Formula & Symmetry & System & Theory & Remark & Result \\
\hline
Rb2PbSb2 & Ibam & - & hybrid DFT (HSE06) & - & lowest zone-center optical phonon frequency (negative if imaginary) 29.38 cm^-1 \\
HfZrCoNi & Amm2 & -1% biaxial strain parallel to (001) & DFT (r2SCAN) & - & cell volume per atom 15.9 Å^3/atom \\
Fe3Pt2Ni & P4/mmm & - & DFT (PBEsol) & - & cell volume per atom 12.6 Å^3/atom \\
KNaCa2Cl2Br4 & Amm2 & - & DFT (PBEsol) & - & ε_s 8.0 \\
La2Ir & P-3m1 & - & vdW-DF & - & cell volume per atom 35.2 Å^3/atom \\
La2CoNiO6 & R-3 & +3.6% shear strain between [11-20] and [1-100] & optB88-vdW & - & mean density of states in a window of roughly ±0.2 eV centred on E_F 0.647 states/eV per atom; spin polarization near the Fermi level -48.33 %; largest local magnetic moment (spin contribution) 0.969 μB \\
CdAl2O4 & Pnma & - & DD-r2SCANH & - & calculated min. direct gap 5.846 eV \\
VRuPt2 & P4/mmm & - & DFT (r2SCAN) & doubtful & magnetic moment 0.09 μ_B/atom \\
Ba4MgAl & P4/mmm & with the lattice vectors of Ba4MgIn & hybrid DFT (HSE06) & - & mean density of states in a window of roughly ±0.2 eV centred on E_F 0.692 states/eV per atom \\
TiGeO4 & I-4m2 & (110) in-plane biaxial strain of -3.6%, no out-of-plane cell relaxation & r2SCAN+D3(BJ) & - & orientationally averaged electronic relative permittivity ε_r,∞ 4.755; directionally averaged long-wavelength refractive index 2.181 \\
AgAl6 & C2/m & - & DFT (r2SCAN) & - & mean density of states in a window of roughly ±0.2 eV centred on E_F 0.366 states/eV per atom \\
VZn & P21/m & - & optPBE-vdW & doubtful & average Fermi velocity 2.218 10⁵ m/s \\